With SG4, we obtain for Ga3InAg4Sb4 (space group No. 6) a density of states within about 0.4 eV of the Fermi level of 0.411 states/eV per atom. With r2SCAN, we obtain for NiSn3Pb (space group C2221) a density of states within about 0.4 eV of the Fermi level of 0.477 states/eV per atom and a highest zone-centre vibration of the computed cell of 184.6 cm⁻¹. With HSE06, we obtain for Ta2NbSi3C6 (space group P3m1) a density of states within about 0.4 eV of the Fermi level of 0.231 states/eV per atom. With HISS, we obtain for Ga6N2P3As (space group P3m1) a density of states within about 0.4 eV of the Fermi level of 0.022 states/eV per atom. With PBEsol, we obtain for Ba3InN (space group Pm-3m) a density of states within about 0.4 eV of the Fermi level of 1.204 states/eV per atom and a highest zone-centre vibration of the computed cell of 290.9 cm⁻¹. With rSCAN, we obtain for NiAs-type niobium(II) sulfide a density of states within about 0.4 eV of the Fermi level of 0.606 states/eV per atom. Calculations on PtLaAs (space group No. 63) with vdW-DF-cx yield a density of states within about 0.4 eV of the Fermi level of 0.386 states/eV per atom. With PBEsol, we obtain for Au9V2Nb (space group No. 164) a density of states within about 0.4 eV of the Fermi level of 1.097 states/eV per atom, a spin polarisation near the Fermi level of 28.85 %, a highest zone-centre vibration of the computed cell of 179.9 cm⁻¹ and a largest spin moment on one atom of 2.652 μB. With r²SCAN+rVV10, we obtain for Zn2InMgCa (space group No. 22) a density of states within about 0.4 eV of the Fermi level of 0.446 states/eV per atom. Calculations on barium silicide (space group No. 194) with HSE06 yield a density of states within about 0.4 eV of the Fermi level of 0.231 states/eV per atom. Calculations on Eu2NiPdZn2Al4 (space group Amm2) with PBEsol+U yield a density of states within about 0.4 eV of the Fermi level of 0.613 states/eV per atom, a spin polarisation near the Fermi level of 7.70 % and a largest spin moment on one atom of 6.701 μB. With r²SCAN+SOC, we obtain for PtRhIrTi (space group No. 47) a density of states within about 0.4 eV of the Fermi level of 0.513 states/eV per atom and an energy of mixing from TiIrPt2 and TiIrRh2 in the P4/mmm structure of -45.96 meV/atom. Calculations on Y2AgAuTe (space group Amm2) with r2SCAN yield a density of states within about 0.4 eV of the Fermi level of 0.806 states/eV per atom, a highest zone-centre vibration of the computed cell of 204.1 cm⁻¹ and an energy of mixing from Y2Ag2Te and Y2Au2Te in the P-6m2 structure of -3.823 meV/atom. Calculations on TlWOBr4 (space group No. 12) with r2SCAN yield a density of states within about 0.4 eV of the Fermi level of 0.571 states/eV per atom. With HSE12, we obtain for Ba2F5 (space group No. 72) a density of states within about 0.4 eV of the Fermi level of 0.246 states/eV per atom. With PBEsol, we obtain for Al3N2P (space group No. 156) ([0001], [11-20] shear strain component = +3%) a density of states within about 0.4 eV of the Fermi level of 0.069 states/eV per atom, an energy relative to the unstrained cell of 2.132 meV/atom and a shear stress of 1.718 GPa. With PBEsol, we obtain for A15 AlMo3 (space group No. 223) a density of states within about 0.4 eV of the Fermi level of 0.431 states/eV per atom, a shear modulus (Hill average) of 130.4 GPa, a Young's modulus (Hill average) of 331.4 GPa, an elastic constant C11 of 461.9 GPa, an elastic constant C12 of 129.8 GPa and an elastic constant C44 of 110.9 GPa. With r2SCAN, we obtain for WCr3Sb8 (space group No. 89) ((110) plane strained biaxially by -3.6%) a density of states within about 0.4 eV of the Fermi level of 0.505 states/eV per atom, a spin polarisation near the Fermi level of 23.66 %, a largest spin moment on one atom of 3.680 μB, an energy relative to the unstrained cell of 27.89 meV/atom and a mean in-plane stress, positive in tension of -6.005 GPa. With PBEsol, we obtain for VNbF6 (space group No. 139) (uniaxially strained by +1% along [110], zero transverse strain) a density of states within about 0.4 eV of the Fermi level of 0.518 states/eV per atom, a highest zone-centre vibration of the computed cell of 543.2 cm⁻¹, a largest spin moment on one atom of 1.998 μB, an energy relative to the unstrained cell of 1.198 meV/atom and a uniaxial stress, positive in tension of 2.378 GPa. Calculations on TaMg2O3 (space group No. 164) with MS1 yield a density of states within about 0.4 eV of the Fermi level of 0.131 states/eV per atom. Calculations on CuAl4Si (space group I41/amd) with HSE06 yield a density of states within about 0.4 eV of the Fermi level of 0.261 states/eV per atom. Calculations on 1T-silicon ditelluride (space group No. 164) with HSE06+D3(BJ) (remark: doubtful) yield a density of states within about 0.4 eV of the Fermi level of 0.297 states/eV per atom. With r²SCAN+rVV10, we obtain for TaNbRh2In (space group Cmcm) a density of states within about 0.4 eV of the Fermi level of 0.721 states/eV per atom. With r²SCAN+D3(BJ)-ATM, we obtain for Nb2Ir3Pt3 (space group Fmmm) a density of states within about 0.4 eV of the Fermi level of 0.544 states/eV per atom and an energy of mixing from NbIr3 and NbPt3 in the Pm-3m structure of -2.961 meV/atom.